According to r2SCAN+D3(BJ), 1T-PtSe2 (P-3m1) (+3.38% shear strain between [1-100] and [11-20]) has an average distance from each atom to its closest neighbor of 2.501 Å, a shortest Se–neighbor distance in the first coordination shell of 2.501 Å and a d_max from Se to its first coordination shell of 2.528 Å.